compound  symmetry  method  Cr 3d partial density of states at the Fermi level per eV per Cr atom  Te 5s partial density of states at the Fermi level per eV per Te atom  Te 5p partial density of states at the Fermi level per eV per Te atom  S 3p partial density of states at the Fermi level per eV per S atom
Cr$_{3}$Te$_{2}$S$_{2}$  C2/m, monoclinic  r²SCAN  0.42  0.048  0.18  0.18